First-principles data

When an Al atom (bonded to 3 C, and to O of the surface) of intact adsorbed AlEt3 on 0.5 ML O(3-fold hollow)/Mo(110)-(2×1) (areal coverage of 0.89 per square nanometer) is calculated with r2SCAN+rVV10 (remark: at best metastable, as a reacted form is lower), the shortest bond length Al-C is 1.97 Å, the longest bond length Al-C is 2.06 Å, the bond length Al-O (to the surface) is 1.86 Å and the height above the adsorbate-free surface's top heavy atom is 1.5 Å.

We ran r2SCAN+rVV10 on an Al atom (in C2H6Al; bonded to 2 C, and to 2 O of the surface) of reacted AlMe3 (split into C2H6Al (on Hf and O) and CH3 (on Hf)) on bare monoclinic HfO2(001) (coverage 0.95 per nm²) (remark: the surface is metastable, as it has a lower form; other products may be lower) and found that its shortest bond length Al-C is 1.94 Å, its longest bond length Al-C is 2.06 Å, its shortest bond length Al-O (to the surface) is 1.78 Å, its longest bond length Al-O (to the surface) is 1.81 Å and its height above the adsorbate-free surface's top heavy atom is 1.3 Å.

When an Al atom (bonded to 3 C, and to O of the surface) of intact adsorbed AlMe3 on amorphous SiO₂ with a surface Si-CH₃ density of 4.1 nm⁻² (areal coverage of 0.69 per square nanometer) is calculated with r2SCAN+rVV10 (remark: one small patch, and a learned potential made the glass; at best metastable, as a reacted form is lower), the shortest bond length Al-C is 1.97 Å, the longest bond length Al-C is 1.98 Å, the bond length Al-O (to the surface) is 2.11 Å and the height above the adsorbate-free surface's top heavy atom is 0.6 Å.

When an Al atom (in C2H6Al; bonded to 2 C, and to 2 Si of the surface) of reacted AlMe3 (split into C2H6Al (on Si) and CH3 (on Si)) on clean Si(100)-p(2×2) with buckled dimers (areal coverage of 0.85 per square nanometer) is calculated with r2SCAN+rVV10 (remark: other products may be lower), the shortest bond length Al-C is 1.96 Å, the longest bond length Al-C is 1.97 Å, the shortest bond length Al-Si (to the surface) is 2.58 Å, the longest bond length Al-Si (to the surface) is 2.69 Å and the height above the adsorbate-free surface's top heavy atom is 1.7 Å.

When an Al atom (in C2H6Al; bonded to 2 C, and to 2 O of the surface) of reacted AlMe2Cl (split into C2H6Al (on O) and Cl (on Zn)) on hydroxylated wurtzite ZnO(0001), with 5.6 bridging OH per nm² (coverage 0.92 per nm²) is calculated with r2SCAN+rVV10 (remark: the slab has an unscreened polarization field; other products may be lower), the shortest bond length Al-C is 1.96 Å, the longest bond length Al-C is 2.00 Å, the bond length Al-O (to the surface) is 1.81 Å and the height above the adsorbate-free surface's top heavy atom is 1.5 Å.

When an Al atom (bonded to 3 C, and to 3 Cu of the surface) of intact adsorbed AlEt3 on bare Cu(111) (coverage 1.14 per nm²) is calculated with r2SCAN+rVV10, the shortest bond length Al-C is 2.00 Å, the longest bond length Al-C is 2.18 Å, the shortest bond length Al-Cu (to the surface) is 2.53 Å, the longest bond length Al-Cu (to the surface) is 2.59 Å and the height above the adsorbate-free surface's top heavy atom is 2.2 Å.